First-principles data

SrRhGa$_3$ (I4mm) | HSEsol | theoretical band gap 0.00 eV
ScIn2N3 (Immm), neutral Sc vacancy, 30-atom cell | HSE06 hybrid DFT | theoretical largest gap near E$_F$ 1.438 eV | theoretical energy separation between the highest filled and lowest empty states 0.000 eV | total spin magnetic moment of the cell 3 μ_B | maximum local spin moment 0.333 μ_B
K$_2$ZrTaO$_6$ (Fm$\bar{3}$m), neutral vacancy on the zirconium sublattice (VZr), 40-atom supercell, referenced to the pure elements | r2SCAN+SOC (remark: doubtful: it includes the strain energy of another functional's geometry) | energy of formation 19.39 eV
SrO$_2$ (100) surface (Cmcm), 10.3-Å-thick slab | DFT-LDA (remark: doubtful: it includes the strain energy of another functional's geometry) | surface energy γ 0.54 J/m^2
Co$_2$Pt$_3$Ni (0001) surface (P$\bar{3}$m1), 6.4-Å-thick slab | DFT (PBEsol) | magnetic moment 0.96 μB/atom
BaCaPt (100) surface (P4/nmm), 7.1-Å-thick slab | r2SCAN meta-GGA | surface energy γ 0.48 J/m^2
FeCo$_4$Pd$_3$ (Pm) | BEEF-vdW | theoretical band gap 0.00 eV
Sr4Ni4Sn2Si3Ge3 (Cm) | SevenNet-0 (machine-learned potential) | atomic volume 20.7 Å³ per atom